First-principles data

compound & space group & functional & result \\
\hline
SrAuIn6 & P4/mmm & the Boltzmann equation for a metal (on r2SCAN's electron-phonon coupling, with PBEsol's spin-orbit correction) & electronic mean free path ℓ at T = 300 K from r²SCAN, with any spin–orbit coupling correction included 8.9 nm; resistivity due to phonon scattering at 300 K, calculated with the r2SCAN functional and any correction for spin-orbit interaction 23.63 μΩ-cm; r2SCAN resistivity of a square wire of width 8 nm at 300 K, including any spin-orbit correction 39.2 μΩ-cm; r2SCAN Drude scattering time τ of electrons at 300 K, including any SOC correction 8.9 fs; electrical resistivity anisotropy ratio (max/min) 2.52; lowest principal resistivity ρ$_{min}$ at 300 K (phonon scattering only) 18.88 μΩ-cm \\
Cr$_3$Si$_4$ & I4/mmm & phonons alone in r2SCAN, at 300 K & electronic mean free path ℓ at T = 300 K from r²SCAN, with any spin–orbit coupling correction included 8.5 nm; resistivity due to phonon scattering at 300 K, calculated with the r2SCAN functional and any correction for spin-orbit interaction 31.12 μΩ-cm \\
TiMo$_2$C$_3$ & P$\bar{6}$m2 & phonons alone in r2SCAN, at 300 K & electronic mean free path ℓ at T = 300 K from r²SCAN, with any spin–orbit coupling correction included 13.8 nm; phonon-limited electrical resistivity at 300 K 26.82 μΩ-cm \\
ReTcB4 & Pmma & the Boltzmann equation for a metal (on r2SCAN's electron-phonon coupling, with PBEsol's spin-orbit correction) & electronic mean free path ℓ at T = 300 K from r²SCAN, with any spin–orbit coupling correction included 17.2 nm; resistivity due to phonon scattering at 300 K, calculated with the r2SCAN functional and any correction for spin-orbit interaction 6.83 μΩ-cm; r2SCAN resistivity of a square wire of width 8 nm at 300 K, including any spin-orbit correction 6.4 μΩ-cm; r2SCAN Drude scattering time τ of electrons at 300 K, including any SOC correction 22.8 fs; ρ$_{max}$/ρ$_{min}$ over directions (r2SCAN, SOC-corrected where applicable) 5.30; electrical resistivity due to phonon scattering at 300 K in the direction of highest conductivity (r²SCAN plus any spin-orbit coupling correction) 3.22 μΩ-cm \\
Ta2VRe2 & I4mm & the Boltzmann equation for a metal (on r2SCAN's electron-phonon coupling, with PBEsol's spin-orbit correction) & electronic mean free path ℓ at T = 300 K from r²SCAN, with any spin–orbit coupling correction included 35.5 nm; resistivity due to phonon scattering at 300 K, calculated with the r2SCAN functional and any correction for spin-orbit interaction 4.98 μΩ-cm; r2SCAN resistivity of a square wire of width 8 nm at 300 K, including any spin-orbit correction 24.5 μΩ-cm; r2SCAN Drude scattering time τ of electrons at 300 K, including any SOC correction 44.5 fs; electrical resistivity anisotropy ratio (max/min) 1.72; lowest principal resistivity ρ$_{min}$ at 300 K (phonon scattering only) 4.28 μΩ-cm \\
Zr$_3$SnO & Cmcm & the Boltzmann equation for a metal (on r2SCAN's electron-phonon coupling, with PBEsol's spin-orbit correction) & electronic mean free path ℓ at T = 300 K from r²SCAN, with any spin–orbit coupling correction included 2.8 nm; phonon-limited electrical resistivity at 300 K 76.80 μΩ-cm; r2SCAN resistivity of a square wire of width 8 nm at 300 K, including any spin-orbit correction 78.1 μΩ-cm; r2SCAN Drude scattering time τ of electrons at 300 K, including any SOC correction 6.7 fs; ρ$_{max}$/ρ$_{min}$ over directions (r2SCAN, SOC-corrected where applicable) 1.98; electrical resistivity due to phonon scattering at 300 K in the direction of highest conductivity (r²SCAN plus any spin-orbit coupling correction) 63.99 μΩ-cm \\
Ni$_3$Ga$_2$Al & P$\bar{3}$m1 & phonons alone in r2SCAN, at 300 K & electronic mean free path ℓ at T = 300 K from r²SCAN, with any spin–orbit coupling correction included 11.1 nm; resistivity due to phonon scattering at 300 K, calculated with the r2SCAN functional and any correction for spin-orbit interaction 8.83 μΩ-cm \\
epsilon-Ag$_3$Sn & - & the Boltzmann equation for a metal (on r2SCAN's electron-phonon coupling, with PBEsol's spin-orbit correction) & electronic mean free path ℓ at T = 300 K from r²SCAN, with any spin–orbit coupling correction included 13.1 nm; resistivity due to phonon scattering at 300 K, calculated with the r2SCAN functional and any correction for spin-orbit interaction 10.01 μΩ-cm; r2SCAN resistivity of a square wire of width 8 nm at 300 K, including any spin-orbit correction 19.7 μΩ-cm; τ$_{Drude}$(300 K) 11.5 fs; ρ$_{max}$/ρ$_{min}$ over directions (r2SCAN, SOC-corrected where applicable) 1.43; electrical resistivity due to phonon scattering at 300 K in the direction of highest conductivity (r²SCAN plus any spin-orbit coupling correction) 8.30 μΩ-cm \\
Ca$_2$YCu$_2$Si$_2$S & P6$_3$/mmc & phonons alone in r2SCAN, at 300 K & electronic mean free path ℓ at T = 300 K from r²SCAN, with any spin–orbit coupling correction included 9.3 nm; resistivity due to phonon scattering at 300 K, calculated with the r2SCAN functional and any correction for spin-orbit interaction 28.01 μΩ-cm \\
Zr4BN & Imma & phonons alone in r2SCAN, at 300 K & electronic mean free path ℓ at T = 300 K from r²SCAN, with any spin–orbit coupling correction included 9.1 nm; phonon-limited electrical resistivity at 300 K 32.41 μΩ-cm \\
CoNiBe2 & P4/mmm & phonons alone in r2SCAN, at 300 K & electronic mean free path ℓ at T = 300 K from r²SCAN, with any spin–orbit coupling correction included 15.7 nm; phonon-limited electrical resistivity at 300 K 6.51 μΩ-cm \\